IrNbGe in Pnma, No. 62, (112) facet; r²SCAN; work function 4.69 eV
Ag3PS4 in Pmn2_1, No. 31; HSE06 with spin-orbit coupling where it matters, averaged at 300 K, over all directions; mean hole mass in HSE06 0.96 mₑ
1T-NbTe2; r²SCAN+D4 (remark: the magnetic order is undecided); largest atomic moment 0.23 μB; magnetisation 0.00 T; size of the spin polarisation at Fermi level 0.00 %; lead of parallel spins over the best other order -2 meV per magnetic atom
W2Nb2Ta in I4/mmm, No. 139; r²SCAN; energy of formation -0.06 eV/atom